MgBe3Ge4P8 [C2]
functional: DFT-HSE06
minimum distance from P to its nearest neighbors: 2.152 angstrom
distance from P to its farthest first-shell neighbor: 2.430 angstrom

In₂ScPd₃ [P4/mmm, tetragonal]
functional: BEEF-vdW
second-order elastic constant C33: 137.7 GPa
second-order elastic constant C44: 43.30 GPa
Poisson's ratio (Hill): 0.335
polycrystalline longitudinal elastic wave velocity vl: 4.096 km s⁻¹
polycrystalline transverse sound velocity: 2.040 km s⁻¹
θD from the mean sound velocity: 257.6 K

BaAgSi₆ [P4/mmm, tetragonal]
functional: PET-OMat-S (machine-learned potential)
bulk elastic modulus: 67 GPa

Cs₂ScI₅ [P4/mmm, tetragonal], -0.75% uniaxial strain along [001]
functional: PET-OMat-S (machine-learned potential)
average volume per atom: 52.5 Å³/atom

Ge5Se7 [C2/m], +2% uniaxial strain along [100]
functional: DFT (LDA)
remark: doubtful
average DOS within approximately ±0.4 eV of the Fermi level: 0.328 states/eV per atom

YScCu₂Te₄ [P2/m, monoclinic]
functional: N12
average volume per atom: 25.9 Å³/atom

Li₃Sn [Fm-3m, cubic]
functional: DFT-r2SCAN
formation enthalpy: -0.44 eV atom⁻¹

Heusler FeCo₂Ge [Fm-3m, cubic]
functional: DFT (LDA)
average DOS within approximately ±0.2 eV of the Fermi level: 1.500 states/eV per atom
average electron speed at the Fermi level: 1.803 10⁵ m/s
degree of spin polarisation around EF: -71.32 %
largest local magnetic moment (spin contribution): 2.529 μ_B

wurtzite InN [P6₃mc, hexagonal], +3% shear strain between [11-20] and [1-100]
functional: DFT-r2SCAN
average distance from each atom to its closest neighbor: 2.159 angstrom
minimum distance from N to its nearest neighbors: 2.159 angstrom
distance from N to its farthest first-shell neighbor: 2.171 angstrom

Mn2GeBr6 [P-31m]
functional: rev-vdW-DF2
remark: doubtful
harmonic mean of the directional hole effective masses: 1.070 m₀

La2GeBr2 [R-3m]
functional: PET-OMAD-S+D3(BJ) (machine-learned potential)
VRH shear modulus G: 9.87 GPa
isotropic Young's modulus in the Voigt–Reuss–Hill (VRH) scheme: 27.12 GPa
second-order elastic constant C11: 52.74 GPa
second-order elastic constant C12: 22.80 GPa
second-order elastic constant C13: 29.15 GPa
second-order elastic constant C33: 54.77 GPa

monoclinic FeNbO₄ [P2/c, monoclinic]
functional: DFT-r2SCAN
remark: doubtful: two programs disagree under PBEsol
calculated energy gap: 1.31 eV
experimental value: optical gap 2.04 eV (monoclinic, powder, diffuse reflectance)